DFT results

Compound & Functional & Remark & Result \\
\hline
film of P6$_3$/m Si$_3$N$_4$(10$\bar{1}$0) on Pm$\bar{3}$m SrTiO$_3$(110) & r²SCAN+rVV10 & - & separation work 1.72 J/m²; minimum distance across the interface d$_{min}$ 1.63 angstrom; interface dipole (ID) 0.833 eV \\
CaF$_2$(111)/Ir(001) interface & r²SCAN+rVV10 & this method failed a lab check: a work of adhesion's change between two substrates & ideal work of separation (W$_{sep}$) 0.520 J/m²; effective work of adhesion min(W$_{sep}$, 2γ_metal) 0.521 J/m²; wetting angle 149 degrees \\
tetragonal zirconia-type HfO$_2$(001)/Cu(111) interface & r²SCAN+rVV10 & this method failed a lab check: a work of adhesion's change between two substrates & ideal work of separation (W$_{sep}$) 0.850 J/m²; effective work of adhesion min(W$_{sep}$, 2γ_metal) 0.854 J/m²; wetting angle 123 degrees \\
film of P2$_1$2$_1$2$_1$ Ag$_2$GeO$_3$(001) on P3$_2$21 SiO$_2$(01$\bar{1}$1), coincidence cell 2 & r²SCAN+rVV10 & - & separation work 1.58 J/m²; minimum distance across the interface d$_{min}$ 1.62 angstrom; interface dipole (ID) 0.608 eV \\